{"compound": "YZrSi2", "space_group": "P21/m, monoclinic", "method": "DFT (PBE)", "E_form [eV atom⁻¹]": -0.88}
{"compound": "Sr3ErCrO6", "space_group": "R-3c", "method": "r2SCAN meta-GGA", "remark": "4f moments left out", "maximum atomic magnetic moment μ_max [μB]": 2.38, "μ_0M_s [T]": 0.00, "energy of the lowest non-ferromagnetic order relative to the ferromagnetic state [meV per magnetic atom]": -8}
{"compound": "Pr2Co2Si2Cl", "space_group": "P-4m2, tetragonal", "method": "r2SCAN meta-GGA", "mass per unit volume [g/cm3]": 5.63, "energy relative to competing phases [meV/atom]": -13, "density of states at the Fermi level [per eV per atom]": 0.21}
{"compound": "LaLuTe3", "space_group": "Fddd", "method": "HSE06 hybrid DFT", "calculated energy band gap [eV]": 1.11}
{"compound": "orthorhombic Au2Pb(011) slab", "method": "r2SCAN meta-GGA", "remark": "perhaps lowered by a distortion", "E_surf [J/m2]": 0.66}
{"compound": "negatively charged NV center in diamond at a strain of (0%, 0%, +1%) and a ¹³C abundance of 0.8%", "method": "PBE (216 sites) and PyCCE", "Fermi contact hyperfine coupling a of ¹³C at C1 [MHz]": 119, "number of nuclear quantum memories per colour centre": 0.283, "effective transverse relaxation time T2* [µs]": 2.35, "spin–spin relaxation time T2 (Hahn echo) [ms]": 1.23}
{"compound": "BaAgSeF", "space_group": "Cmme, orthorhombic", "method": "r2SCAN meta-GGA", "mass per unit volume [g/cm3]": 5.98, "energy relative to competing phases [meV/atom]": 26, "cohesive energy [eV atom⁻¹]": 4.32}
{"compound": "ThSnBr6", "space_group": "P-31c, trigonal", "method": "r²SCAN+rVV10", "mass per unit volume [g/cm3]": 4.91, "energy relative to competing phases [meV/atom]": 57, "cohesive energy [eV atom⁻¹]": 3.83}